First-principles data

| compound | method | remark | ΦBn [eV] | ΦBp [eV] |
|---|---|---|---|---|
| CsCl-type PrCd(100)/monoclinic Ga2S3(010) contact | r2SCAN+rVV10 with HSE06 band edges | this method failed a lab check: a barrier's change between two metals on one substrate; 4f levels left out | 0.957 | 2.02 |
| 1L WSe2/Fe(110) interface | r2SCAN+rVV10 with HSE06 band edges | this method failed a lab check: a barrier's change between two contacts, against spectra | 0.785 | 0.964 |
| cubic YZn(110)/cubic NbRuSb(110) contact | r2SCAN+rVV10 with HSE06 band edges | this method failed a lab check: a barrier's change between two metals on one substrate | 0.330 | 0.663 |
| cubic YB6(110)/tetragonal InGaAs2(112) [zincblende (110)] contact | r2SCAN+rVV10 with HSE06 band edges | this method failed a lab check: a barrier's change between two metals on one substrate | 0.403 | 0.156 |
| Ca–AlGaSb2(110) interface | r2SCAN with HSE06 band edges | this method failed a lab check: a barrier's change between two contacts on one III–V crystal; this method failed a lab check: a barrier's change between two nitrides or other such compounds on Si or Ge | 0.0194 | 0.828 |
| 1L ZrSe2/Pt(110) interface | r2SCAN+rVV10 with HSE06 band edges | the sheet didn't stay whole; this method failed a lab check: a barrier's change between two contacts, against spectra | 0.583 | 0.459 |
| Be–CdZnTe2(110) interface | r2SCAN with HSE06 band edges | this method failed a lab check: a barrier's change between two contacts on one III–V crystal; this method failed a lab check: a barrier's change between two nitrides or other such compounds on Si or Ge | 0.688 | 0.789 |
| bcc Ta(110)/monoclinic Cu2SiS3(010) contact | r2SCAN+rVV10 with HSE06 band edges | this method failed a lab check: a barrier's change between two metals on one substrate | 1.18 | 1.33 |
| β′-NbRu(111)/columbite MgNb2O6(100) contact | r2SCAN+rVV10 with HSE06 band edges | this method failed a lab check: a barrier's change between two metals on one substrate | 0.479 | 4.70 |
| rutile IrO2(100)/orthorhombic CaSO4(100) contact | r2SCAN+rVV10 with HSE06 band edges | this method failed a lab check: a barrier's change between two metals on one substrate | 4.99 | 3.22 |
| Fm-3m Al(100) on I-43d Th3P4(100) | r2SCAN+rVV10 with HSE06 band edges | this method failed a lab check: a barrier's change between two metals on one substrate | -0.136 | 0.682 |
| 1T-PdTe2(0001)/rhombohedral CaCN2(01-12) contact | r2SCAN+rVV10 with HSE06 band edges | this method failed a lab check: a barrier's change between two metals on one substrate | 3.87 | 0.981 |